First-principles data

Task: estimate the r2SCAN+rVV10 result for a 5-layer stack of WS2 in AbA CaC AbA CaC AcA stacking (atomic planes listed from the bottom, A/B/C for anions and a/b/c for cations) (remark: not checked against measurements).
Answer: mean electrostatic potential at the atomic positions in layer 2 referenced to that in layer 1 (bottom layer counted first) 60.7 mV, net electron transfer from layer 1 to the overlying layer 2 -1.74 ×10¹² cm⁻², mean electrostatic potential at the atomic positions in layer 3 referenced to that in layer 2 (bottom layer counted first) -54.2 mV, net electron transfer from layer 2 to the overlying layer 3 1.74 ×10¹² cm⁻², mean electrostatic potential at the atomic positions in layer 4 referenced to that in layer 3 (bottom layer counted first) 54.0 mV and net electron transfer from layer 3 to the overlying layer 4 -1.70 ×10¹² cm⁻²

Q: What does r2SCAN+rVV10 give for a 4-layer stack of InSe in AbbA CaaC AbbA BccB stacking (atomic planes listed from the bottom, A/B/C for anions and a/b/c for cations) (remark: not checked against measurements)?
A: The mean electrostatic potential at the atomic positions in layer 2 referenced to that in layer 1 (bottom layer counted first) is 15.8 mV, the net electron transfer from layer 1 to the overlying layer 2 is -0.45 ×10¹² cm⁻², the mean electrostatic potential at the atomic positions in layer 3 referenced to that in layer 2 (bottom layer counted first) is -1.4 mV, the net electron transfer from layer 2 to the overlying layer 3 is 0.32 ×10¹² cm⁻², the mean electrostatic potential at the atomic positions in layer 4 referenced to that in layer 3 (bottom layer counted first) is -14.9 mV and the net electron transfer from layer 3 to the overlying layer 4 is 0.42 ×10¹² cm⁻².

Q: What does rev-vdW-DF2 give for 4-layer MoSe2 with AbA CaC AcA CbC stacking (atomic planes listed from the bottom, A/B/C for anions and a/b/c for cations) (remark: not checked against measurements)?
A: The mean electrostatic potential at the atomic positions in layer 2 referenced to that in layer 1 (bottom layer counted first) is 61.7 mV, the mean electrostatic potential at the atomic positions in layer 3 referenced to that in layer 2 (bottom layer counted first) is 0.0 mV and the mean electrostatic potential at the atomic positions in layer 4 referenced to that in layer 3 (bottom layer counted first) is -61.7 mV.

Task: estimate the DFT (LDA) result for a 5-layer stack of WSe2 in AbA CaC AbA BaB AbA stacking (atomic planes listed from the bottom, A/B/C for anions and a/b/c for cations) (remark: not checked against measurements).
Answer: mean electrostatic potential at the atomic positions in layer 2 referenced to that in layer 1 (bottom layer counted first) 75.7 mV, mean electrostatic potential at the atomic positions in layer 3 referenced to that in layer 2 (bottom layer counted first) -62.1 mV, mean electrostatic potential at the atomic positions in layer 4 referenced to that in layer 3 (bottom layer counted first) -1.1 mV and mean electrostatic potential at the atomic positions in layer 5 referenced to that in layer 4 (bottom layer counted first) -13.2 mV

Task: estimate the rev-vdW-DF2 with spin-orbit coupling result for a 5-layer stack of MoS2 in AbA BcB AbA BcB CbC stacking (sites lettered from the bottom, anions in capitals) (remark: not checked against measurements).
Answer: mean electrostatic potential at the atomic positions in layer 2 referenced to that in layer 1 (bottom layer counted first) -51.1 mV, mean electrostatic potential at the atomic positions in layer 3 referenced to that in layer 2 (bottom layer counted first) 60.2 mV, mean electrostatic potential at the atomic positions in layer 4 referenced to that in layer 3 (bottom layer counted first) -62.1 mV and mean electrostatic potential at the atomic positions in layer 5 referenced to that in layer 4 (bottom layer counted first) -10.3 mV

Task: estimate the r2SCAN+rVV10 result for a 5-layer stack of BN in Ab Ca Ab Bc Ca stacking (atomic planes listed from the bottom, A/B/C for anions and a/b/c for cations) (remark: not checked against measurements).
Answer: mean electrostatic potential at the atomic positions in layer 2 referenced to that in layer 1 (bottom layer counted first) -90.3 mV, net electron transfer from layer 1 to the overlying layer 2 2.99 ×10¹² cm⁻², mean electrostatic potential at the atomic positions in layer 3 referenced to that in layer 2 (bottom layer counted first) 122.5 mV, net electron transfer from layer 2 to the overlying layer 3 -3.26 ×10¹² cm⁻², mean electrostatic potential at the atomic positions in layer 4 referenced to that in layer 3 (bottom layer counted first) 122.6 mV and net electron transfer from layer 3 to the overlying layer 4 -3.20 ×10¹² cm⁻²

Q: What does DFT (LDA) give for a 4-layer stack of GaS in AbbA BccB AbbA BccB stacking (atomic planes listed from the bottom, A/B/C for anions and a/b/c for cations) (remark: not checked against measurements)?
A: The mean electrostatic potential at the atomic positions in layer 2 referenced to that in layer 1 (bottom layer counted first) is -18.3 mV, the mean electrostatic potential at the atomic positions in layer 3 referenced to that in layer 2 (bottom layer counted first) is 24.7 mV and the mean electrostatic potential at the atomic positions in layer 4 referenced to that in layer 3 (bottom layer counted first) is -29.8 mV.